Compound; Space group; Method; Bulk modulus B0 [GPa]
lithium niobite; P63/mmc; r²SCAN; 167